* gas-phase proton-transfer reaction GeCl(OH)3 + H2O → Ge(OH)4 + HCl: ωB97X-D3(BJ) activation entropy at 298 K and 1 bar relative to the separated reactants on the singlet surface -178.0 J/(mol K), ΔZPE‡ (singlet, relative to separated reactants) 12.6 kJ mol⁻¹
* aqueous [Mn(C4H5O6)(H2O)4]⁺, octahedral, sextet, ligand bound by 1 alcohol OH and 1 carboxyl O, protonated at alcohol O, carboxyl O and coordinated alcohol O; ligand, in any protonation state: L-tartrate: B3LYP-D4/C-PCM with no outer waters distance from the Mn center to the coordinated carboxyl oxygen 2.125 Å, d(Mn–OH, ligand alcohol) 2.271 Å, length of the shortest Mn–OH₂ bond 2.198 Å, longest Mn–OH2 bond length 2.225 Å
* aqueous-phase attack of the H2PO4⁻ ion that cleaves the Si–N bond of Si(OH)F2-NHSiH3 (a cluster representing silicon nitride), 3 extra explicit H2O, [etchant] = 1 M, associative pathway: LC-ωPBE-D3(BJ)/SMD//B3LYP-D4 (remark: this method missed its lab check; the change with temperature is unreliable; ωB97M-V's Si-N barriers are far below those from measured etch rates) log₁₀(k_TST/s⁻¹) per bond (80 °C, [etchant] = 1 M) 8.8, log₁₀(k_TST/s⁻¹) per bond (160 °C, [etchant] = 1 M) 7.5
* the aqueous equilibrium [Ca(C2H5O7P2)(H2O)6]⁻ ⇌ [Ca(C2H4O7P2)(H2O)5]²⁻ + H2O + H⁺, ligand, in any protonation state: 1-hydroxyethane-1,1-diphosphonate: ωB97M-V/SMD//B3LYP-D4 with no outer waters and a literature proton hydration energy (remark: this method missed its lab check; the method's mean absolute error on like measurements is 4.1 log units) pKa value at 25 °C 9.2, standard reaction Gibbs energy at 25 °C 52.8 kJ mol⁻¹
* HfSiO4 (I41/amd), Br on O's site: DD-RSH-CAM minimum Br–Si interatomic distance in charge state +1 2.15 Å, magnitude of the Br displacement from its lattice site for defect charge +1 0.37 Å, minimum Br–Hf interatomic distance in charge state -1 2.44 Å, magnitude of the Br displacement from its lattice site for defect charge -1 0.30 Å
* CoCp(CO)2 adsorbed on fluorinated anatase TiO2(101), with 5.2 terminal F and 5.2 bridging F per nm², adsorbed without dissociation, 0.86/nm²: r2SCAN+rVV10 (remark: the gap nearly closes, so it's sensitive to the cell and method) net QTAIM charge of the adsorbate 0.95 e, adsorption-induced vacuum level shift -2.73 eV, absolute value of the Hirshfeld magnetic moment on the adsorbate 0.95 Bohr magnetons
* HfZrO4 (Pc), F on O's site next to Ti on Hf's site, polar orthorhombic phase, Hf and Zr in alternate (001) planes, charge +2, spin 1/2, on the O site with 1 Hf and 2 Zr at a mean 2.11 Å, about C1 symmetry, nucleus: Hf with 7 O at 2.11 to 2.22 Å, 2.16 Å from the atom with the most spin: HSE (remark: hardly checked against measurements for such a metal; the isotropic part lacks core polarization) ¹⁷⁷Hf HFC principal value Aii (lowest in magnitude) -14.5 MHz, principal component of A(¹⁷⁷Hf) with the second-largest magnitude -14.6 MHz, ¹⁷⁷Hf A-tensor eigenvalue of largest magnitude -16.1 MHz
* a-SiO2 (4.1 OH/nm²), band of the O-H stretch of hydrogen-bonded OH bonded to Si (mixed with the O-H stretch of weakly hydrogen-bonded OH bonded to Si; the higher in wavenumber of 2 such; one mode per cell) at the reacting site before the step O-H* + O-Si(nPr)Cl2* → (O)2Si(nPr)Cl* + HCl (earlier: Si(nPr)Cl3 binds at O-H and loses Cl as HCl), supercell cross-section 1.5 nm²: GGA-PBEsol (remark: not checked against measurements; one small patch, and a learned potential made the glass) surface-normal component of the infrared intensity per cell 180 km/mol
* antipolar orthorhombic (Pbca) ZrO2 with La on 6.25% of the cation sites and compensating vacancies on 1.56% of the O sites, clamped to the polar phase's (001) plane at -1% biaxial strain, in its own lowest orientation, one quasi-random Zr30La2O63 cell: r2SCAN+rVV10 (remark: not checked against measurements) shortest pseudocubic lattice parameter 5.036 Å, intermediate pseudocubic lattice parameter 5.152 Å, longest pseudocubic lattice constant 5.247 Å
* barium zirconium oxide (Pm-3m, no. 221), cubic perovskite, [111] uniaxial-stress tensile loading, transverse and shear stresses relaxed: HSE06 on r2SCAN geometries (remark: past the first instability in r2SCAN; on a coarse k-mesh that may miss the band edges) band-gap energy at the highest point of the r2SCAN stress–strain curve 0.54 eV
* clean Mo(110) surface, band of the bend of NH bonded to two Mo and N (the lower in wavenumber of 2 such; one mode per cell) at the reacting site after the step N2H4 → NHNH2* + H* (N2H4 dissociates at a bond to H), supercell cross-section 1.1 nm²: GGA-PBEsol (remark: such values missed their lab check in r2SCAN+rVV10; the product may have lower forms) ω_harm 677 cm⁻¹
* amorphous In-Ga oxide (In:Ga = 1:1), Ga atom (bonded to 4 O; 3.75 Å from the defect) at an O vacancy (charge +2; the missing O was bonded to 2 In and 1 Ga; nearest metals In at 2.3 Å, In at 2.4 Å, Ga at 3.3 Å, In at 3.4 Å and In at 3.6 Å): HSE06 on r2SCAN geometries (remark: such values missed their lab check; a learned potential made the glass) NQCC C_Q for Ga-71 -14.8 MHz
* transition state for diffusion of Si into the Al-terminated θ-CuAl2(001) surface, 1.4 Si atoms/nm², between the most stable surface site and the most stable site 2.15–5 Å below the surface: rev-vdW-DF2 (remark: the saddle leads to a state with a displaced host atom) maximum displacement of the host atoms 2.35 Å, host-lattice strain energy 2.75 eV
* zinc-blende SiGe (F-43m), interstitial Mn, an ordered alloy, charge +1, spin 2, about C3v symmetry, nucleus: Si with 1 Mn at 2.40 Å and 4 Ge at 2.40 to 2.47 Å, 2.4 Å from the atom with the most spin: PBEsol on HSE06 geometries atomic spin population (Voronoi partitioning) 0.051 electrons
* subsurface interstitial H under the W(110) surface, the most weakly bound atom of an adsorbed layer of 10.5 H atoms/nm² (6 per cell), with the others left on the surface, most stable site up to 2.15 Å deep: rev-vdW-DF2 (remark: this method missed its lab check on pure metals) ΔE vs. H(ads) 1.34 eV
* amorphous mixed oxide of indium, gallium and zinc in the atomic proportions 2:3:1, O vacancy holding one H (charge 0; with one electron trapped on metals): r²SCAN (remark: not checked against measurements; a learned potential made the glass; such forms are almost never the stable ones; some sites may ionize in a larger cell; some sites aren't minima in HSE06; some sites have a separate and much higher structure than the next lower charge's) rms width of the whole ESR spectrum from In, Ga and H hyperfine splittings (mean of 22 sites) 239.7 mT, total In, Ga and H hyperfine broadening of the ESR signal (1σ), lowest of 22 sites 66.3 mT, maximum standard deviation of the full EPR spectrum due to In, Ga and H hyperfine coupling among 22 sites 787.2 mT, 1σ spread over 22 sites in the rms width of the full EPR spectrum due to In, Ga and H hyperfine splittings 190.0 mT